Computed values

α-aluminum(III) oxide, La<sub>Al</sub>-Zr<sub>Al</sub> pair, most stable geometry for each charge state by DFT-HSE06 (remark: not checked against measurements) → hydrostatic strain-induced shift in formation energy for charge state q = +1 at ΔV/V = -1.5%, with E<sub>F</sub> at the valence band maximum 700 meV, hydrostatic strain-induced shift in formation energy for charge state q = +1 at ΔV/V = +1.5%, with E<sub>F</sub> at the valence band maximum -679 meV, formation enthalpy change of the defect in charge state +1 with -2% equibiaxial strain in the (001) plane, Fermi energy at the valence-band edge 1939 meV, formation enthalpy change of the defect in charge state +1 with +2% equibiaxial strain in the (001) plane, Fermi energy at the valence-band edge -1582 meV, formation enthalpy change of the defect in charge state +1 with uniaxial loading along [100] to -1% strain, preferred orientation, Fermi energy at the valence-band edge 331 meV, formation enthalpy change of the defect in charge state +1 with uniaxial loading along [100] to +1% strain, preferred orientation, Fermi energy at the valence-band edge -286 meV
monoclinic zirconium(IV) oxide (P2<sub>1</sub>/c, No. 14), Ta<sub>Zr</sub>-H<sub>i</sub> pair, most stable geometry for each charge state by DFT-HSE06 (remark: the supercell may bias an open shell's anisotropy; not checked against measurements) → hydrostatic strain-induced shift in formation energy for charge state q = -1 at ΔV/V = -1.5%, with E<sub>F</sub> at the valence band maximum 6 meV, hydrostatic strain-induced shift in formation energy for charge state q = -1 at ΔV/V = +1.5%, with E<sub>F</sub> at the valence band maximum 20 meV, formation enthalpy change of the defect in charge state -1 with -2% equibiaxial strain in the (001) plane, Fermi energy at the valence-band edge 242 meV, formation enthalpy change of the defect in charge state -1 with +2% equibiaxial strain in the (001) plane, Fermi energy at the valence-band edge -161 meV, ΔE^f (q = -1, E<sub>F</sub> = E<sub>v</sub>, σ ∥ [100], ε = -1%) 51 meV, ΔE^f (q = -1, E<sub>F</sub> = E<sub>v</sub>, σ ∥ [100], ε = +1%) -53 meV